Computed values

Crystal  Space group  System  Theory  Result
ZnCsAs  P4/nmm  -  PET-OMAD-S (machine-learned potential)  frequency of the lowest Γ-point optical mode (negative values denote imaginary frequencies) 61.16 cm⁻¹
AuNb2C  R3m  -  HSE06  frequency of the lowest Γ-point optical mode (negative values denote imaginary frequencies) 91.80 cm⁻¹
arsenopyrite-type FeAsTe  -  -1% uniaxial strain along [010]  HSE06  frequency of the lowest Γ-point optical mode (negative values denote imaginary frequencies) 108.1 cm⁻¹
Cs5AgCl4  I4/mmm  -0.8% uniaxial strain along [001]  HSE06  frequency of the lowest Γ-point optical mode (negative values denote imaginary frequencies) 16.22 cm⁻¹
IrO2  P42/mnm  +1.12% shear strain between [100] and [001]  r2SCAN  frequency of the lowest Γ-point optical mode (negative values denote imaginary frequencies) 179.2 cm⁻¹
antifluorite Mg2Si  -  -1.5% biaxial strain in the (110) plane  PET-OMAD-S (machine-learned potential)  frequency of the lowest Γ-point optical mode (negative values denote imaginary frequencies) 258.4 cm⁻¹
V2Cr3  I4/mmm  -  HSE06  frequency of the lowest Γ-point optical mode (negative values denote imaginary frequencies) 82.50 cm⁻¹
InCuY2  P4/mmm  -  PBEsol  frequency of the lowest Γ-point optical mode (negative values denote imaginary frequencies) 99.87 cm⁻¹; phonon-limited in-plane resistivity ρab at 300 K 50.69 μΩ cm; phonon-limited resistivity along the c axis at 300 K 42.75 μΩ cm; electron-phonon coupling constant λ 0.454; mean free path of electrons at 300 K 3.551 nm